Simulation summary

- Ba2AuO2Br(10-14) (space group R-3m): r²SCAN+rVV10 ionization energy 4.1 eV
- Mg26CrO27 (space group I4/mmm), (001) surface: r2SCAN meta-GGA ionization energy 1.7 eV